First-principles data

## Zn3Al5 (No. 65)
r²SCAN results
electronic density of states near the Fermi level (within about 0.2 eV): 0.319 states/eV per atom

## SnPbSi (No. 164), in the unit cell of SnGeSi
r²SCAN results
electronic density of states near the Fermi level (within about 0.2 eV): 0.310 states/eV per atom